gadolinium cobalt silicide GdCo2Si2 [I4/mmm, No. 139], -1.2% axial strain in the [001] direction by MACE-MPA-0 (machine-learned potential) => volume 14.9 Å³/atom
Li2O3Sb2Te3 [R3, No. 146], -1% axial strain in the [0001] direction by PBEsol => volume 20.5 Å³/atom